Calculated properties

AlN, +0.75% shear strain between [0001] and [1-100] / PET-OMat-S+D3(BJ) (machine-learned potential) / κl,avg (300 K) 312.4 W m-1 K-1 / κL (⊥ c, 300 K) 318.6 W m-1 K-1 / phonon thermal conductivity along the c-axis at 300 K 300.1 W m-1 K-1 / lattice thermal conductivity (κxx + κyy + κzz)/3 at 300 K with one isotope per element 312.8 W m-1 K-1; vs lab value: unstrained AlN (P63mc): thermal conductivity 170 W/(m K) (packaging ceramic), thermal conductivity 180 W/(m K) (ceramic, sintered); unstrained AlN (hexagonal, P63mc): thermal conductivity 285 W/(m K)
MgTe (F-43m) / PET-MAD-S 1.6 (machine-learned potential) / κl,avg (300 K) 17.11 W m-1 K-1 / lattice thermal conductivity (κxx + κyy + κzz)/3 at 300 K with one isotope per element 17.98 W m-1 K-1
BaSrF4 (P4/nmm), 2 + 2 superlattice / r2SCAN meta-GGA / κl,avg (300 K) 5.560 W m-1 K-1 / κL (⊥ c, 300 K) 5.998 W m-1 K-1 / phonon thermal conductivity along the c-axis at 300 K 4.685 W m-1 K-1 / lattice thermal conductivity (κxx + κyy + κzz)/3 at 300 K with one isotope per element 5.570 W m-1 K-1
Sc2GeSe4 (Fd-3m) / r2SCAN meta-GGA (remark: doubtful) / κl,avg (300 K) 1.558 W m-1 K-1 / lattice thermal conductivity (κxx + κyy + κzz)/3 at 300 K with one isotope per element 1.567 W m-1 K-1